Computed values

r2SCAN+rVV10 with HSE06 band edges run on I4/mcm TlInSe2(100) on I4/mmm Ba2ZnN2(110) finished: valence offset (film less substrate) = -0.818 eV, conduction offset (film less substrate) = -1.05 eV
r2SCAN+rVV10 with HSE06 band edges run on Fm-3m CaTe(100) on P-4m2 AlInP2(001) [zincblende (100)] finished: valence offset (film less substrate) = 0.0284 eV, conduction offset (film less substrate) = -0.134 eV
r2SCAN+rVV10 with HSE06 band edges run on tetragonal AlInP2(100) [zincblende (110)]/monoclinic As2Te3(201) junction finished: valence offset (film less substrate) = -0.424 eV, conduction offset (film less substrate) = 1.10 eV
r2SCAN+rVV10 with HSE06 band edges run on monoclinic Bi2Ti4O11(20-1)/cubic CaF2(111) junction, lattice match 2 finished: valence offset (film less substrate) = 3.02 eV, conduction offset (film less substrate) = -2.92 eV